* interstitially incorporated Ga in amorphous HfO$_{2}$, cell average, taking the minimum-energy configuration from each cell: DD-PBE0 on r²SCAN geometries (remark: not checked against measurements; a learned potential made the glass; charge or spin leaves the guest in some cells) transition level above valence band (+1/0) 4.60 eV
* an O vacancy near the interface of HfO2 on Si(001), 1.1 Å into the amorphous HfO2 from interface 1, the upper (001) face of Si against HfO2, total charge 0, reaction: the O vacancy + H2 → 2 H on its cations: HSE06 + transition-state theory with a kT/h prefactor (remark: one path at one site in one model; the bonds that change differ from those named; an end point may not be fully relaxed; more than one step, with one saddle converged; the reactants have a lower arrangement; not checked against measurements) log10 of the zero-point-corrected forward rate per second (at 125 °C) 5.9, log10 of the zero-point-corrected forward rate per second (at 400 °C) 9.0
* silicon carbide (#186), Na_i at the Si core of the vacancy-type Frank partial, 4H polytype, b = 1/4[0001], ξ along ⟨11-20⟩, faulted (0001) plane, lowest-energy core among those searched, 12.3 Å line length per defect: r²SCAN (remark: this method missed its lab check in Si) binding energy to the dislocation (positive if they attract, charge +1) 3.73 eV
* gallium arsenide, point defect O$_{As}$, μ$_{tot}$(q = 0) = 1 μB, μ$_{tot}$(q = -1) = 0 μB: DD-r²SCAN (remark: one charge is never the lowest (negative U); such values missed their lab check) relaxation energy (charge -1, from the geometry of charge 0) 0.52 eV
* anatase TiO$_{2}$(001) ALD starting surface with 4.7 terminal hydroxyls (OH) per nm², reaction (O)2Ti(NMe2)2* + H2O → (O)2Ti(NMe2)(OH)* + HNMe2 (co-reactant's ligand exchange; following O-H* + Ti(NMe2)4 → O-Ti(NMe2)3* + HNMe2 and then O-H* + O-Ti(NMe2)3* → (O)2Ti(NMe2)2* + HNMe2; the grafted Ti is bonded to two O of the surface), A = 1.28 nm² per surface cell: ωB97M-V//r²SCAN+rVV10 (remark: not checked against measurements; the starting fragment isn't quite the equation's) reaction energy (from the separated reactants to the separated products) -0.25 eV, reaction energy (from the separated reactants to the adsorbed products, before desorption) -1.24 eV, desorption energy of the gaseous product 0.99 eV
* alpha-Al2O3 (R-3c), Mg on Al's site next to N on O's site, charge -1, spin 1/2, about C1 symmetry, nucleus: Mg with 5 O at 1.93 to 2.12 Å and 1 N at 2.18 Å, part of the defect, 2.18 Å from the atom with the most spin: r²SCAN on HSE06 geometries quadrupole coupling eQVzz/h of ²⁵Mg 4.43 MHz, net spin on the atom (in its Voronoi cell) 0.022 electrons
* aqueous oxidation of the Si-P bond of SiH2(OH)-PH2 (a cluster model of phosphorus-doped silicon) by H2SO5, microsolvated by 3 additional waters, 1 M etchant with its components preassociated, oxidation via a stepwise route: ωB97M-V/SMD//B3LYP-D4 (remark: this method missed its lab check) electronic energy of the reactant complex relative to the separated reactants -35.8 kJ/mol, electronic energy of the first transition state relative to the separated reactants (P-O forms, O-O breaks and H transfer) 37.8 kJ/mol, electronic energy of the first intermediate relative to the separated reactants (with the bond whole after the oxidant has split) -374.6 kJ/mol, electronic energy of the second transition state relative to the separated reactants (2 H transfers) -360.7 kJ/mol, electronic energy of the second intermediate relative to the separated reactants (with the bond whole after the oxidant has split) -383.0 kJ/mol, electronic energy of the third transition state relative to the separated reactants (Si-O forms and H transfer) -363.5 kJ/mol
* [Ru(C$_{2}$H$_{4}$NO$_{2}$)$_{2}$(H$_{2}$O)$_{2}$] in water, octahedral, singlet, ligand bound by 2 amine N and 2 carboxyl O; ligand, in any protonation state: glycinate: B3LYP-D4/C-PCM with 12 explicit outer waters mean bond length from Ru to the ligand's carboxyl O 2.107 Å, mean bond length from Ru to the ligand's amine N 2.104 Å, mean bond length from Ru to water 2.188 Å, number of hydrogen bonds donated to the outer waters 7, number of hydrogen bonds accepted from the outer waters 7
* MoF$_{6}$ precursor or reactant on an unpassivated monoclinic HfO$_{2}$(001) surface, 0.95 intact molecules per nm²: rev-vdW-DF2//r²SCAN+rVV10 (remark: not checked against measurements; partly dissociated, with a bond stretched by over 18%; the surface is metastable, as it has a lower form; at best metastable, as a reacted form is lower in r2SCAN+rVV10; a bond of the surface opens) adsorption energy (negative if bound) -2.37 eV
* a shorted capacitor of polar (Pca21) ZrO2 (001) between Si-ended CoSi2(001) electrodes, 8 cation planes thick, fluorite-type CoSi2 strained to fit the film, abrupt single-domain model, polarization counted from cubic fluorite: TASK on r²SCAN+rVV10 geometries (remark: not checked against measurements) out-of-plane electric field in the film (negative if it opposes the polarization) 0.6 MV/cm
* ordered Hf$_{0.5}$Zr$_{0.5}$O$_{2}$ (#7), N$_{O}$-Y$_{Zr}$ complex, ordered alloy, ground-state structure in each charge state: r²SCAN (remark: not checked against measurements) transition level above valence band (+1/0) 1.24 eV, pressure coefficient of the transition level's height above the valence band (+1/0) -8 meV/GPa, pressure coefficient of the transition level's depth below the conduction band (+1/0) 21 meV/GPa
* amorphous mixed oxide of indium, gallium and zinc in the atomic proportions 1:3:6, O atom (bonded to 1 Ga and 2 Zn; 2.85 Å from the defect) (the higher in coupling of 2 such) at interstitial H (charge -1; as H on metal; nearest metals Zn at 1.6 Å, Zn at 1.9 Å, Zn at 2.7 Å, Ga at 2.9 Å and Zn at 3.3 Å): LAK on r²SCAN geometries (remark: such values missed their lab check; a learned potential made the glass; usually not the lowest form at this charge; includes a lasting rearrangement of the glass) quadrupole coupling C_Q of ¹⁷O 4.74 MHz